DFT results

Formula  Symmetry  Case  Functional  Remark  Result
dinickel silicide  Pnma, orthorhombic  free-standing 0.37 nm thick (010) film, number of atomic layers N = 2  RPBE on rescaled r2SCAN geometries  this method missed its lab check on elements' work functions  work function 4.61 eV
Cp adsorbates on NiAl(100) with Al termination  -  1.49 nm² surface supercell  rev-vdW-DF2  -  work function (2.7 per nm²) 3.69 eV; mean Bader charge per adsorbate (2.7 per nm²) -2.03 e; work function (3.3 per nm²) 3.91 eV; mean Bader charge per adsorbate (3.3 per nm²) -1.76 e; work function (4.0 per nm²) 4.17 eV; mean Bader charge per adsorbate (4.0 per nm²) -1.37 e
cobalt monosilicide  P213, cubic  free-standing 1.35 nm diameter [110] nanowire, Co42Si42 per period, 84 atoms in total  PBEsol on rescaled r2SCAN geometries  this method missed its lab check on elements' work functions  work function 4.68 eV
adlayer of NH2 on the Al-terminated (110) surface of D0₂₃-type ZrAl3  -  1.47 nm² surface supercell  rev-vdW-DF2  the surface itself rearranges  work function (10.2 per nm²) 2.41 eV; mean Bader charge per adsorbate (10.2 per nm²) -0.91 e
CN(ads) on Rh(100)  -  1.16 nm² surface supercell  rev-vdW-DF2  lies above a mixture of thinner and denser layers in rev-vdW-DF2  work function (7.7 per nm²) 6.88 eV; mean Bader charge per adsorbate (7.7 per nm²) -0.52 e; work function (11.2 per nm²) 8.52 eV; mean Bader charge per adsorbate (11.2 per nm²) -0.39 e; work function (12.0 per nm²) 8.95 eV; mean Bader charge per adsorbate (12.0 per nm²) -0.37 e
S-covered (5.1 per nm²) rearranged C54-TiSi2(001), starting from the bare surface  -  surface unit cell of 1.57 nm²  RPBE//r2SCAN+rVV10  a rebuilt layer, which a real surface needn't reach  work function 4.42 eV; change in work function from the unmodified surface 0.12 eV
Cl-covered Pd(111) at a coverage of 11.4 Cl atoms/nm², starting from the clean surface  -  surface unit cell of 0.79 nm²  r2SCAN+rVV10  a rebuilt layer, which a real surface needn't reach; its electronic state is in doubt; r2SCAN+rVV10's magnetism here may be an artefact; this method missed its lab check on level shifts  work function 6.04 eV; change in work function from the unmodified surface 0.78 eV
OsAl  Pm-3m, cubic  free-standing 0.78 nm thick (111) film, 9 atomic planes, top and bottom surfaces terminated by aluminum  PBEsol on rescaled r2SCAN geometries  this method missed its lab check on elements' work functions  work function 4.78 eV
an adlayer of SiF on Ir(100)  -  1.19 nm² cell  rev-vdW-DF2  at best metastable in rev-vdW-DF2; a forced packing, past saturation  work function (14.3 per nm²) 5.90 eV; mean Bader charge per adsorbate (14.3 per nm²) 1.16 e
IrAl  Pm-3m, cubic  free-standing 5.08 nm thick (110) film, number of atomic layers N = 24  r²SCAN  this method missed its lab check on elements' work functions  work function 5.10 eV
half-monolayer (2×1)-O structure on W(110), with O in threefold-coordinated hollows, after adsorbing F at an areal density of 21.2 × 10¹⁴ cm⁻²  -  surface unit cell of 1.13 nm²  rev-vdW-DF2//r2SCAN+rVV10  a rebuilt layer, which a real surface needn't reach; r2SCAN+rVV10 missed its lab check on level shifts  work function 6.56 eV; change in work function from the unmodified surface 1.29 eV
initially bare Mo(211), after adsorbing 6.2 S per nm²  -  0.97 nm² cell  rev-vdW-DF2//r2SCAN+rVV10  r2SCAN+rVV10 missed its lab check on level shifts; r2SCAN+rVV10's magnetism here may be an artefact  work function 4.86 eV; change in work function from the unmodified surface 0.51 eV